Calculated properties

Calculations on Mo(N(CH3)2)/Mo(321) with rev-vdW-DF2 yield a d_min(Mo_ads-Mo_surf) of 2.44 Å, a d_min(N–Mo), adsorbate N to surface Mo of 2.18 Å, a molybdenum–nitrogen bond length in the adsorbate of 2.19 Å and a carbon–nitrogen bond length in the adsorbate of 1.47 Å.